crystal & system & method & remark & energy of removal at the most favourable site found, using surface ligands where any are needed [eV] \\
\hline
Si$_{0.5}$Ge$_{0.5}$(100)-(2×1) with one H per dimer atom, at an adsorbed HF amount of 4.9 nm⁻² & removal of one surface atom as GeF4(g), cell area 1.23 nm² & RPBE//r2SCAN+rVV10 & not checked against measurements; a rebuilt layer, which a real surface needn't reach; an upper bound; one random arrangement of the alloy & 4.00 \\
Si(100)-(2×1) slab fully Cl-capped at the dimers, one Cl per dimer atom & removal of one surface atom as SiCl(g), cell area 1.18 nm² & RPBE//r2SCAN+rVV10 & not checked against measurements; an upper bound & 5.05 \\